DFT results

DFT-PBEsol gives Mg3CdO4 (Pm-3m) (+1% biaxial strain in the (001) plane) a strain energy Es of 1.638 meV per atom and an average in-plane normal stress (+ tensile, − compressive) of 2.615 GPa.

DFT (LDA) gives trigonal SnHfS₃Se (P3m1, #156) a calculated VBM–CBM gap of 0.4 eV.